Relaxed structures from a DFT study of the reaction WF5* → WF4* + F* (further dissociation; following WF6 → WF5* + F*; the grafted W is bonded to one N of the surface) on bare TiN(100)

They can include metastable forms and reference structures, such as a clean host or a free molecule. Learned potentials proposed many of the starting structures, and made any amorphous part.

A slab (F6N52Ti52W, net moment 0.7 μB), relaxed in r2SCAN+rVV10 with the first 52 atoms held:
111
Lattice="10.77 0 0 0 10.77 0 0 0 22.5" pbc="T T F"
N 0 0 6
Ti 2.071 0.414 6
N 4.142 0.828 6
Ti 6.214 1.243 6
N 8.285 1.657 6
Ti 10.356 2.071 6
N 1.657 2.485 6
Ti 3.728 2.9 6
N 5.799 3.314 6
Ti 7.87 3.728 6
N 9.942 4.142 6
Ti 1.243 4.557 6
N 3.314 4.971 6
Ti 5.385 5.385 6
N 7.456 5.799 6
Ti 9.527 6.214 6
N 0.828 6.628 6
Ti 2.9 7.042 6
N 4.971 7.456 6
Ti 7.042 7.87 6
N 9.113 8.285 6
Ti 0.414 8.699 6
N 2.485 9.113 6
Ti 4.557 9.527 6
N 6.628 9.942 6
Ti 8.699 10.356 6
Ti 0 0 8.112
N 2.071 0.414 8.112
Ti 4.142 0.828 8.112
N 6.214 1.243 8.112
Ti 8.285 1.657 8.112
N 10.356 2.071 8.112
Ti 1.657 2.485 8.112
N 3.728 2.9 8.112
Ti 5.799 3.314 8.112
N 7.87 3.728 8.112
Ti 9.942 4.142 8.112
N 1.243 4.557 8.112
Ti 3.314 4.971 8.112
N 5.385 5.385 8.112
Ti 7.456 5.799 8.112
N 9.527 6.214 8.112
Ti 0.828 6.628 8.112
N 2.9 7.042 8.112
Ti 4.971 7.456 8.112
N 7.042 7.87 8.112
Ti 9.113 8.285 8.112
N 0.414 8.699 8.112
Ti 2.485 9.113 8.112
N 4.557 9.527 8.112
Ti 6.628 9.942 8.112
N 8.699 10.356 8.112
N 0 0.002 10.233
Ti 2.069 0.394 10.217
N 4.147 0.829 10.241
Ti 6.242 1.253 10.212
Ti 10.325 2.067 10.214
N 1.655 2.483 10.244
Ti 3.743 2.913 10.228
Ti 7.852 3.714 10.229
N 9.941 4.144 10.241
Ti 1.264 4.566 10.223
Ti 9.503 6.209 10.223
N 0.826 6.63 10.24
Ti 2.915 7.061 10.224
Ti 7.027 7.86 10.218
N 9.116 8.293 10.242
Ti 0.447 8.709 10.213
Ti 4.526 9.521 10.206
N 6.624 9.941 10.24
Ti 8.702 10.382 10.215
N 8.286 1.659 10.265
N 5.797 3.312 10.263
N 3.309 4.977 10.255
Ti 5.384 5.393 10.327
N 7.46 5.796 10.254
N 4.974 7.45 10.271
N 2.484 9.115 10.264
Ti 0.003 0.002 12.227
Ti 4.11 0.811 12.227
Ti 1.657 2.494 12.223
Ti 9.946 4.14 12.229
Ti 0.818 6.639 12.227
Ti 9.114 8.287 12.22
Ti 6.647 9.967 12.224
N 2.065 0.426 12.342
N 10.369 2.074 12.343
N 3.711 2.886 12.347
Ti 5.821 3.2 12.338
N 7.887 3.726 12.321
N 5.388 5.364 12.336
N 2.871 7.064 12.308
N 7.064 7.907 12.328
N 0.4 8.703 12.34
N 8.706 10.349 12.338
N 6.209 1.229 12.353
N 1.226 4.554 12.365
Ti 3.254 4.964 12.356
Ti 7.509 5.834 12.357
N 9.541 6.223 12.365
Ti 4.962 7.514 12.357
N 4.56 9.537 12.357
Ti 8.317 1.656 12.56
Ti 2.465 9.115 12.562
F 5.72 3.667 14.29
W 5.324 5.711 14.326
F 8.323 1.64 14.353
F 3.396 5.145 14.437
F 7.325 5.915 14.438
F 2.443 9.129 14.356
F 5.094 6.982 15.665

A slab (F6N52Ti52W, net moment 0.7 μB), relaxed in r2SCAN+rVV10 with the first 52 atoms held:
111
Lattice="10.77 0 0 0 10.77 0 0 0 22.5" pbc="T T F"
N 0 0 6
Ti 2.071 0.414 6
N 4.142 0.828 6
Ti 6.214 1.243 6
N 8.285 1.657 6
Ti 10.356 2.071 6
N 1.657 2.485 6
Ti 3.728 2.9 6
N 5.799 3.314 6
Ti 7.87 3.728 6
N 9.942 4.142 6
Ti 1.243 4.557 6
N 3.314 4.971 6
Ti 5.385 5.385 6
N 7.456 5.799 6
Ti 9.527 6.214 6
N 0.828 6.628 6
Ti 2.9 7.042 6
N 4.971 7.456 6
Ti 7.042 7.87 6
N 9.113 8.285 6
Ti 0.414 8.699 6
N 2.485 9.113 6
Ti 4.557 9.527 6
N 6.628 9.942 6
Ti 8.699 10.356 6
Ti 0 0 8.112
N 2.071 0.414 8.112
Ti 4.142 0.828 8.112
N 6.214 1.243 8.112
Ti 8.285 1.657 8.112
N 10.356 2.071 8.112
Ti 1.657 2.485 8.112
N 3.728 2.9 8.112
Ti 5.799 3.314 8.112
N 7.87 3.728 8.112
Ti 9.942 4.142 8.112
N 1.243 4.557 8.112
Ti 3.314 4.971 8.112
N 5.385 5.385 8.112
Ti 7.456 5.799 8.112
N 9.527 6.214 8.112
Ti 0.828 6.628 8.112
N 2.9 7.042 8.112
Ti 4.971 7.456 8.112
N 7.042 7.87 8.112
Ti 9.113 8.285 8.112
N 0.414 8.699 8.112
Ti 2.485 9.113 8.112
N 4.557 9.527 8.112
Ti 6.628 9.942 8.112
N 8.699 10.356 8.112
N 10.768 0 10.232
Ti 2.067 0.392 10.214
N 4.145 0.827 10.243
Ti 6.238 1.26 10.221
Ti 10.323 2.064 10.214
N 1.653 2.48 10.244
Ti 3.744 2.914 10.218
Ti 7.853 3.71 10.235
N 9.941 4.142 10.238
Ti 1.252 4.56 10.208
Ti 9.515 6.21 10.221
N 0.829 6.628 10.238
Ti 2.915 7.059 10.232
Ti 7.021 7.855 10.225
N 9.114 8.291 10.24
Ti 0.443 8.706 10.213
Ti 4.527 9.507 10.22
N 6.621 9.94 10.244
Ti 8.698 10.379 10.214
N 8.282 1.657 10.267
N 5.798 3.307 10.25
N 3.322 4.977 10.273
Ti 5.377 5.383 10.328
N 7.455 5.793 10.266
N 4.97 7.461 10.252
N 2.483 9.113 10.265
Ti 10.767 0.001 12.227
Ti 4.118 0.805 12.225
Ti 1.655 2.486 12.223
Ti 9.947 4.126 12.23
Ti 0.81 6.636 12.229
Ti 9.109 8.29 12.221
Ti 6.646 9.957 12.227
N 2.059 0.425 12.337
N 6.209 1.222 12.339
N 10.365 2.072 12.342
N 3.7 2.866 12.327
Ti 5.8 3.242 12.35
N 7.881 3.716 12.323
N 5.407 5.389 12.342
Ti 7.562 5.833 12.34
N 2.868 7.058 12.312
N 7.051 7.89 12.346
N 0.399 8.701 12.337
N 4.555 9.543 12.341
N 8.703 10.345 12.34
N 1.239 4.551 12.386
Ti 3.263 4.955 12.366
N 9.54 6.218 12.388
Ti 4.946 7.523 12.352
Ti 8.3 1.654 12.561
Ti 2.456 9.117 12.558
W 5.058 5.309 14.325
F 7.11 5.717 14.295
F 2.434 9.146 14.35
F 8.32 1.63 14.353
F 5.617 3.386 14.432
F 4.88 7.303 14.432
F 3.768 5.047 15.645

A slab (F6N52Ti52W, net moment 0.7 μB), relaxed in r2SCAN+rVV10 with the first 52 atoms held:
111
Lattice="10.77 0 0 0 10.77 0 0 0 22.5" pbc="T T F"
N 0 0 6
Ti 2.071 0.414 6
N 4.142 0.828 6
Ti 6.214 1.243 6
N 8.285 1.657 6
Ti 10.356 2.071 6
N 1.657 2.485 6
Ti 3.728 2.9 6
N 5.799 3.314 6
Ti 7.87 3.728 6
N 9.942 4.142 6
Ti 1.243 4.557 6
N 3.314 4.971 6
Ti 5.385 5.385 6
N 7.456 5.799 6
Ti 9.527 6.214 6
N 0.828 6.628 6
Ti 2.9 7.042 6
N 4.971 7.456 6
Ti 7.042 7.87 6
N 9.113 8.285 6
Ti 0.414 8.699 6
N 2.485 9.113 6
Ti 4.557 9.527 6
N 6.628 9.942 6
Ti 8.699 10.356 6
Ti 0 0 8.112
N 2.071 0.414 8.112
Ti 4.142 0.828 8.112
N 6.214 1.243 8.112
Ti 8.285 1.657 8.112
N 10.356 2.071 8.112
Ti 1.657 2.485 8.112
N 3.728 2.9 8.112
Ti 5.799 3.314 8.112
N 7.87 3.728 8.112
Ti 9.942 4.142 8.112
N 1.243 4.557 8.112
Ti 3.314 4.971 8.112
N 5.385 5.385 8.112
Ti 7.456 5.799 8.112
N 9.527 6.214 8.112
Ti 0.828 6.628 8.112
N 2.9 7.042 8.112
Ti 4.971 7.456 8.112
N 7.042 7.87 8.112
Ti 9.113 8.285 8.112
N 0.414 8.699 8.112
Ti 2.485 9.113 8.112
N 4.557 9.527 8.112
Ti 6.628 9.942 8.112
N 8.699 10.356 8.112
N 10.767 0 10.233
Ti 2.056 0.454 10.212
N 4.143 0.829 10.244
Ti 6.231 1.266 10.22
Ti 10.349 2.068 10.225
Ti 3.715 2.914 10.225
Ti 7.861 3.706 10.231
N 9.941 4.141 10.24
Ti 1.251 4.522 10.204
Ti 9.517 6.207 10.221
N 0.83 6.621 10.24
Ti 2.919 7.025 10.219
Ti 7.028 7.854 10.226
N 9.109 8.292 10.237
Ti 0.414 8.705 10.221
N 2.481 9.117 10.24
Ti 4.554 9.509 10.224
N 6.625 9.942 10.241
Ti 8.693 10.386 10.214
N 8.285 1.659 10.266
N 1.651 2.484 10.262
N 5.794 3.307 10.255
N 3.322 4.972 10.269
Ti 5.384 5.382 10.326
N 7.459 5.792 10.266
N 4.971 7.46 10.25
Ti 10.768 0.002 12.228
Ti 4.118 0.815 12.224
Ti 9.95 4.122 12.231
Ti 0.805 6.642 12.225
Ti 9.12 8.295 12.225
Ti 2.469 9.108 12.224
Ti 6.634 9.954 12.229
N 2.067 0.402 12.34
N 6.211 1.224 12.339
N 10.355 2.068 12.317
N 3.703 2.87 12.305
N 7.879 3.715 12.325
N 5.408 5.389 12.339
Ti 7.561 5.833 12.341
N 2.864 7.062 12.327
N 7.05 7.89 12.346
N 8.703 10.347 12.338
Ti 5.816 3.252 12.352
N 1.235 4.56 12.356
Ti 3.258 4.962 12.354
N 9.541 6.218 12.387
Ti 4.95 7.516 12.354
N 0.412 8.704 12.378
N 4.547 9.543 12.363
Ti 8.29 1.649 12.568
Ti 1.658 2.47 12.569
W 5.053 5.324 14.325
F 7.105 5.72 14.296
F 8.315 1.626 14.356
F 1.642 2.443 14.358
F 5.609 3.4 14.426
F 4.855 7.326 14.441
F 3.766 5.097 15.65

A slab (F6N52Ti52W, net moment 0.7 μB), relaxed in r2SCAN+rVV10 with the first 52 atoms held:
111
Lattice="10.77 0 0 0 10.77 0 0 0 22.5" pbc="T T F"
N 0 0 6
Ti 2.071 0.414 6
N 4.142 0.828 6
Ti 6.214 1.243 6
N 8.285 1.657 6
Ti 10.356 2.071 6
N 1.657 2.485 6
Ti 3.728 2.9 6
N 5.799 3.314 6
Ti 7.87 3.728 6
N 9.942 4.142 6
Ti 1.243 4.557 6
N 3.314 4.971 6
Ti 5.385 5.385 6
N 7.456 5.799 6
Ti 9.527 6.214 6
N 0.828 6.628 6
Ti 2.9 7.042 6
N 4.971 7.456 6
Ti 7.042 7.87 6
N 9.113 8.285 6
Ti 0.414 8.699 6
N 2.485 9.113 6
Ti 4.557 9.527 6
N 6.628 9.942 6
Ti 8.699 10.356 6
Ti 0 0 8.112
N 2.071 0.414 8.112
Ti 4.142 0.828 8.112
N 6.214 1.243 8.112
Ti 8.285 1.657 8.112
N 10.356 2.071 8.112
Ti 1.657 2.485 8.112
N 3.728 2.9 8.112
Ti 5.799 3.314 8.112
N 7.87 3.728 8.112
Ti 9.942 4.142 8.112
N 1.243 4.557 8.112
Ti 3.314 4.971 8.112
N 5.385 5.385 8.112
Ti 7.456 5.799 8.112
N 9.527 6.214 8.112
Ti 0.828 6.628 8.112
N 2.9 7.042 8.112
Ti 4.971 7.456 8.112
N 7.042 7.87 8.112
Ti 9.113 8.285 8.112
N 0.414 8.699 8.112
Ti 2.485 9.113 8.112
N 4.557 9.527 8.112
Ti 6.628 9.942 8.112
N 8.699 10.356 8.112
N 0.004 0.002 10.236
Ti 2.098 0.432 10.212
Ti 6.208 1.24 10.214
Ti 10.328 2.062 10.212
N 1.657 2.49 10.242
Ti 3.753 2.893 10.233
Ti 7.852 3.704 10.231
N 9.944 4.141 10.241
Ti 1.267 4.562 10.217
Ti 9.516 6.208 10.216
N 0.832 6.632 10.234
Ti 2.928 7.034 10.212
Ti 7.02 7.854 10.227
N 9.106 8.292 10.239
Ti 0.414 8.704 10.226
N 2.482 9.115 10.237
Ti 4.55 9.546 10.232
N 6.626 9.935 10.239
Ti 8.687 10.385 10.214
N 4.144 0.829 10.263
N 8.279 1.655 10.265
N 5.801 3.307 10.259
N 3.315 4.969 10.268
Ti 5.366 5.395 10.294
N 7.461 5.793 10.261
N 4.97 7.462 10.266
Ti 10.757 0 12.224
Ti 1.667 2.491 12.224
Ti 9.942 4.121 12.227
Ti 0.804 6.627 12.22
Ti 9.128 8.301 12.224
Ti 2.469 9.131 12.223
Ti 6.625 9.953 12.227
N 2.06 0.418 12.345
N 6.212 1.226 12.333
N 10.367 2.073 12.342
N 3.709 2.888 12.317
Ti 5.821 3.195 12.332
N 7.891 3.715 12.324
N 1.216 4.551 12.345
N 5.444 5.346 12.273
Ti 7.56 5.84 12.334
N 2.854 7.074 12.3
N 7.05 7.89 12.338
N 4.543 9.551 12.321
N 8.705 10.343 12.34
Ti 3.306 5.019 12.444
N 9.539 6.218 12.383
Ti 4.938 7.447 12.444
N 0.412 8.708 12.379
Ti 4.112 0.806 12.589
Ti 8.317 1.651 12.564
W 5.099 5.573 14.208
F 5.647 3.608 14.328
F 7.134 5.833 14.345
F 4.107 0.811 14.375
F 8.326 1.627 14.356
F 3.177 5.16 14.556
F 4.749 7.51 14.553
